First-principles data

SmAgPb (space group P63mc, hexagonal), holes; r2SCAN+SOC (remark: The undoped crystal's own electrons and holes change the coefficient by 10 μV/K or more up to 10²⁰ per cm³ at 300 K, up to 10²⁰ at 600 K and up to 10²¹ at 900 K, and the second set's often at heavier doping and lower temperature too. Those values, of which some even have their sign reversed, hang on the overlap, and on giving electrons and holes the same relaxation time. r2SCAN can close a real gap. In the DFT code and without spin-orbit coupling, HSE06 gives these bands no gap); maximum power factor per unit relaxation time (PF/τ) at 300 K 0.58 ×10¹⁰ W/(m K² s); maximum power factor per unit relaxation time (PF/τ) at 600 K 3.0 ×10¹⁰ W/(m K² s); maximum power factor per unit relaxation time (PF/τ) at 900 K 5.5 ×10¹⁰ W/(m K² s)